MgZnGe2O6 in R3 | optB88-vdW+U | mean electron mass: 0.29 electron masses
CuBr in Fm-3m | GFN1-xTB (tight binding) | mean electron mass: 0.23 electron masses [observed: CuBr (cubic (Td), F-43m): electron mass = 0.25 m_e (single crystal)]
Au₃TaS₂Te₂ in No. 35, under biaxial strain of -1.6% in the (010) plane | r2SCAN meta-GGA | mean electron mass: 0.26 electron masses
Na₅AgF₆ in No. 10, +1.6% strain applied along the [100] axis | DFT-LDA | mean electron mass: 0.68 electron masses